Formula; Symmetry; Method; Formation energy [eV per atom]; experiment
OsCaSb; Pnma; DFT (r2SCAN); -0.29; -
aluminium sulphide (Al2S3); R-3c; DFT (r2SCAN); -1.21; Al2S3 (P61): formation enthalpy -724 kJ/mol (single crystal, 298 K)
NiSc2Sb2; I-42d; DFT-PBE; -0.88; -
GaY2LaO6; P21; DFT (r2SCAN); -3.33; -
V2OsRbO8; C2/m; DFT (r2SCAN); -2.12; -
Ag3YO; P4/nmm; DFT (r2SCAN); -1.31; -
BiNaSe2; R-3m; r2SCAN+rVV10; -0.86; -
SrY2Sc2O7; I4/mmm; DFT (r2SCAN); -3.62; -